CoCp(CO)2 adsorbed on hydroxylated α-Al2O3(0001), with 15.3 bridging OH per nm², not dissociated, surface concentration 0.73E14 cm-2 by HSE06-D3//r2SCAN+rVV10 (remark: not checked against measurements) → E_slab+ads − E_slab − E_ads,free -0.87 eV
BCl3 on 1 ML H-capped 4H-SiC(0001) (one H atop each top Si), not dissociated, surface concentration 1.02E14 cm-2 by r2SCAN+rVV10 (remark: not checked against measurements) → E_slab+ads − E_slab − E_ads,free -0.27 eV
HBr adsorbed on bare monoclinic HfO2(-111), coverage 0.76 per nm², intact by r2SCAN+rVV10 (remark: not checked against measurements; at best metastable, as a reacted form is lower in r2SCAN+rVV10) → E_slab+ads − E_slab − E_ads,free -0.50 eV
H2O on the (111) surface of nickel by rev-vdW-DF2 (remark: this method missed its lab check) → chemisorption or physisorption energy (negative if bound) -0.44 eV
adsorbed Si2Cl6 on the O-terminated TiN(111) surface, where O fully occupies the next N layer and every third O carries one H, not dissociated, surface concentration 1.08E14 cm-2 by r2SCAN+rVV10 (remark: not checked against measurements; an idealized termination) → E_slab+ads − E_slab − E_ads,free -0.72 eV
O2 adsorbed on Ru/Si-terminated CsCl-type RuSi(110) precovered with 13.4 O per nm², 0.97 nm² surface supercell by r2SCAN+rVV10//rev-vdW-DF2 (remark: the same calculation in rev-vdW-DF2 missed its lab check on clean surfaces; the surface itself rearranges; the layer rearranges into a higher form than its reference, and a lower one may exist; an adsorbed state may be short-lived; it may split as it lands; the layer has a lower arrangement that the search missed; may include a further rebuilding of the surface) → chemisorption or physisorption energy (negative if bound) -2.35 eV
clean GaAs(110) with adsorbed NH3, not dissociated, surface concentration 0.74E14 cm-2 by rev-vdW-DF2//r2SCAN+rVV10 (remark: the same calculation in r2SCAN+rVV10 missed its lab check) → E_slab+ads − E_slab − E_ads,free -1.15 eV
Hf(NEtMe)4 adsorbed on Ge(100)-(2×1), with one H on each dimer atom, not dissociated, surface concentration 0.39E14 cm-2 by ωB97M-V//r2SCAN+rVV10 (remark: not checked against measurements) → E_slab+ads − E_slab − E_ads,free -0.93 eV
Ir(acac)(CO)2 adsorbed on Ir(111) precovered with 3.7 NH per nm², 1.61 nm² cell, acac: acetylacetonate by RPBE//rev-vdW-DF2 (remark: the same calculation in rev-vdW-DF2 missed its lab check on clean surfaces; the layer rearranges into a higher form than its reference, and a lower one may exist; the search may have missed a lower arrangement of the layer) → chemisorption or physisorption energy (negative if bound) -0.32 eV, change in adsorbate binding energy from the clean surface (positive = weakened, negative = strengthened) 0.64 eV
CoI2* on Al/Co-terminated CoAl(110) by optB88-vdW//rev-vdW-DF2 (remark: the same calculation in rev-vdW-DF2 missed its lab check) → chemisorption or physisorption energy (negative if bound) -3.85 eV, formation energy (reference species: Co(s), HI(g), H2(g)) -2.98 eV
H2O2 on dried a-SiO2, free OH density 1.4 × 10¹⁴ cm⁻², with strained, exposed Si, not dissociated, surface concentration 0.69E14 cm-2 by ωB97M-V//r2SCAN+rVV10 (remark: the same calculation in r2SCAN+rVV10 missed its lab check; one small patch, and a learned potential made the glass; the surface is metastable, as it has a lower form) → E_slab+ads − E_slab − E_ads,free -1.00 eV
Al(N(CH3)2)2(acac) adsorbed on Al-terminated θ-CuAl2(001), acac: acetylacetonate by r2SCAN+rVV10//rev-vdW-DF2 (remark: the same calculation in rev-vdW-DF2 missed its lab check) → chemisorption or physisorption energy (negative if bound) -3.02 eV, formation energy (reference states: Al(s), CH4(g), H2O(g), NH3(g), H2(g)) 4.87 eV
CH4 on the (110) surface of molybdenum by optB88-vdW//rev-vdW-DF2 (remark: the same calculation in rev-vdW-DF2 missed its lab check) → chemisorption or physisorption energy (negative if bound) -0.16 eV
Sb(OEt)3 adsorbed on bare Cu(111), not dissociated, surface concentration 0.67E14 cm-2 by rev-vdW-DF2 (remark: the same calculation in r2SCAN+rVV10 missed its lab check; partly dissociated, with a bond stretched by over 18%) → E_slab+ads − E_slab − E_ads,free -1.71 eV
NbF5 on the Si-terminated (10-12) surface of NbSi2 by RPBE//rev-vdW-DF2 (remark: the same calculation in rev-vdW-DF2 missed its lab check) → chemisorption or physisorption energy (negative if bound) 0.67 eV, formation energy (reference species: Nb(s), HF(g), H2(g)) -3.98 eV
HCHO on Si0.5Ge0.5(100)-(2×1):H, one H on every dimer atom, not dissociated, surface concentration 0.82E14 cm-2 by ωB97M-V//r2SCAN+rVV10 (remark: not checked against measurements; one random arrangement of the alloy; at best metastable, as a reacted form is lower in r2SCAN+rVV10) → E_slab+ads − E_slab − E_ads,free -0.31 eV